Compound & Case & Functional & Remark & q$_{IAO}$(O) in the ground state [e] \\
\hline
non-crystalline Al$_2$O$_3$ layer over a non-crystalline In$_3$GaZn$_2$O$_8$ underlayer & O atom (bonded to 1 Al at 1.87 Å, 1 Zn at 1.93 Å and 1 In at 2.11 Å; 2.1 Å from the defect's centre; 0.6 Å into the amorphous In3GaZn2O8 from the interface) at an In vacancy with added H (charge +1; spin moment 1 μB; 1.6 Å into the amorphous In3GaZn2O8 from the interface) in a stack & HSE06 & one small model of the interface; the passivant doesn't stay bonded at the defect & -1.01 \\